First-principles data

crystal  space group  system  functional  E_f [eV/atom]
Na2PtSe2  Cmc21  -  HSE06  -0.96
Bi3SbBrCl3  C2/m  -  r²SCAN+rVV10  -0.72
RePoS  F-43m  -  r2SCAN  -0.33
BaMg2Se3  Cmc21  -  PBEsol  -1.43
Cs2RbAlAs2  Ibam  -  r²SCAN+rVV10  -0.68
LiBa2LaPb2  P-4m2  -  PBE  -0.54
Rb4Be3P3Br  P-6m2  -  r²SCAN+rVV10  -0.55
KNa3Ra2  P63/mmc  -  r2SCAN  0.02
Cs2BiInBr6  I4/m  -  r²SCAN+rVV10  -1.34
ScTeI  P21/m  -  r²SCAN+D4  -1.43
CsRbF2  Fm-3m  -  r2SCAN  -2.79
cubic double perovskite Sr2CoSbO6  -  spin polarisation off  r²SCAN+U  -2.23